Na3Li2BaNbNiAs4 in P1, triclinic was studied in r2SCAN, where its magnetic moment equals 0.00 μB per atom.

Within r2SCAN, AgRuO4 in I41/a, tetragonal is found to have a magnetic moment of 0.04 μB per atom.

Within r2SCAN, ZrPtGe in Pnma is found to have a magnetic moment of 0.00 μB per atom.

Within HSE06, LaSiTe3 in R-3 is found to have a magnetic moment of 0.00 μB per atom.